Simulation summary

When an interstitial H atom near the interface of an Al2O3 layer on Ge(001) (0.9 Å into the amorphous Al2O3 from interface 1, the upper (001) face of Ge against Al2O3, bonded to 1 O at charge +1, bonded to 1 O at charge -1) is calculated with DFT-r2SCAN (remark: one site in one model; includes a wider rearrangement of the stack; the H stays a proton, with its electrons on the stack's own atoms; the same calculation in HSE06 missed its lab check), the +1/-1 trap level above the germanium valence band edge is 0.18 eV.